Computed values

* hafnium nitride (space group Fm-3m, No. 225), osmium-for-hafnium substitution: r2SCAN meta-GGA Bader charge on Os -0.15 e, atomic magnetic moment of osmium 0 Bohr magnetons, relaxation volume 5.4 Å3, shortest Os-N interatomic distance 2.01 angstrom, shortest Os-Hf interatomic distance 2.52 angstrom
* tantalum disilicide (space group P6222, No. 180), osmium-for-silicon substitution: r2SCAN meta-GGA Bader charge on Os -1.17 e, atomic magnetic moment of osmium 0 Bohr magnetons, relaxation volume 4.8 Å3, shortest Os-Si interatomic distance 2.52 angstrom, shortest Os-Ta interatomic distance 2.66 angstrom